Calculated properties

the hexagonal Zr$_2$PdAl$_3$(10$\bar{1}$0) surface in P6$_3$/mmc (d$_{slab}$ = 13.9 Å) was studied in GAM, where its work function equals 3.69 eV.
Within HSE, tetragonal CaCo$_2$SiGe in I4mm is found to have an energy of formation of -0.34 eV per atom.
Within GGA-PBEsol, Pd substituting for Ge in orthorhombic CuGeO3 in Pmma (12.5% Pd) (remark: not the ground state) is found to have a net spin moment of the cell of 4 μB and a largest spin moment on one atom of 0.683 μB.
A neutral V$_\text{Si}$ center in tetragonal CaAg$_2$GeSi in I4mm (25 atoms per supercell, pure elements as reference) was studied in r2SCAN+SOC, where its defect formation energy equals 1.17 eV.
the tetragonal Rb$_2$PdH$_2$(001) surface in I4/mmm (d$_{slab}$ = 12.7 Å) was studied in HSE, where its electron affinity equals 0.59 eV.
Within r2SCAN+rVV10, a neutral V$_\text{Si}$ center in monoclinic ZrFe$_{10}$Si$_2$ in C2/m (26 atoms per supercell, pure elements as reference) (remark: doubtful: it includes the strain energy of another functional's geometry) is found to have a defect formation energy of 3.67 eV.
Within GGA-PBEsol, a (11-20)-oriented RbLi2InCl6 surface in #148 (9.6 Å slab) is found to have a calculated smallest direct gap of 3.291 eV.
Within HSE12, a neutral S$_\text{i}$ center in monoclinic Hf$_3$PtS$_4$Te$_4$ in P2/m (calculated in a cell of 24 atoms) is found to have a density of states within about 0.4 eV of the Fermi level of 0.158 states/eV per atom.
the monoclinic GaAlSSe$_2$(010) surface in Cc (d$_{slab}$ = 11.5 Å) was studied in GGA-PBEsol, where its surface energy equals 0.38 J/m².
A Cd$_\text{Pt}$ center in hexagonal Pt$_2$B in P6$_3$/mmc (substituted fraction x = 1/16) was studied in MACE-MPA-0 (machine-learned potential), where its substitution energy equals 0.33 eV.
Within optPBE-vdW, In substituting for Ir in D019 WIr3 in P63/mmc (1 in 18) is found to have a density of states within about 0.4 eV of the Fermi level of 0.661 states/eV per atom.
Within r²SCAN, a Ni$_\text{Ru}$ center (next to 6 Ru and 8 Ti) in tetragonal ScTi$_2$Ru$_3$ in P4/mmm (substituted fraction x = 1/12) is found to have a lattice constant a of 3.097 Å, a lattice constant c of 9.371 Å, a mean distance from the doped site to its 14 nearest neighbours of 2.842 Å and a change in volume per atom of -0.256 %.
Within HSE, a Si$_\text{As}$ center in orthorhombic ordered GaP$_{0.75}$As$_{0.25}$ in Cmc2$_1$ (substituted fraction x = 1/4) is found to have a calculated widest gap near the Fermi level of 1.618 eV and a calculated gap between filled and empty levels of 0.000 eV. Measurements on GaP0.75As0.25 (alloy, F-43m) find a band gap of 2.12 eV (300 K, indirect, single-crystal epitaxial film, optical measurement).
Within HSE, a Cd$_\text{Fe}$ center in fcc iron (substituted fraction x = 1/27) (remark: doubtful: it includes the strain energy of another functional's geometry) is found to have a substitution energy of 1.15 eV.
Within GGA-PBEsol, a neutral V$_\text{Si}$ center (next to 2 Pt, 1 Si and 6 Ti) in monoclinic Ti$_3$Pt$_4$Si$_4$ in C2/m (33 atoms per supercell, pure elements as reference) is found to have a defect formation energy of 2.84 eV.
A neutral Si vacancy in LaCu2GeSi in I4mm (25-atom cell) was studied in vdW-DF3-opt2, where its density of states within about 0.4 eV of the Fermi level equals 0.348 states/eV per atom.